PBEsol predicts that a neutral Pd-on-Mg antisite in Mg2HfPd9 [P4/mmm] (48-atom cell, from the pure elements) has an E_form of 1.71 eV.
HSE06 predicts that a neutral In interstitial (In_i) in InGa3Al2P6 [C2] (36-atom cell, μi = μi(pure element)) (remark: doubtful: it includes the strain energy of another functional's geometry) has an E_form of 4.67 eV.
PBEsol gives neutral Li at an interstitial site (Li_i) in InMnGaF6 [P312] (27-atom cell, μi = μi(pure element)) an E_form of -0.66 eV.
r²SCAN gives a neutral O vacancy defect (VO) (site 1 of 2) in double perovskite Pb2CoTeO6 [C2/m] (30-atom cell, μi = μi(pure element)) an E_form of 2.67 eV.
PET-OMat-S (machine-learned potential) predicts that a neutral Mg vacancy defect (VMg) (next to 7 Mg and 3 Pd) in SrMg9Pd3 [P-1] (26-atom cell, μi = μi(pure element)) has an E_form of 0.98 eV.
LDA predicts that a neutral B interstitial (B_i) in Mg2Ni3B [R-3m] (24-atom cell, μi = μi(pure element)) (remark: doubtful: it includes the strain energy of another functional's geometry) has an E_form of 0.28 eV.
PET-OMat-S (machine-learned potential) predicts that neutral B on the Ni site (BNi) in Y2IrNiB2N2 [P-4m2] (32-atom cell, μi = μi(pure element)) has an E_form of 1.93 eV.
OFR2 gives a neutral Ba interstitial (Ba_i) in Ba5Ga5Sn [P-6m2] (33-atom cell, μi = μi(pure element)) (remark: doubtful: it includes the strain energy of another functional's geometry) an E_form of 1.83 eV.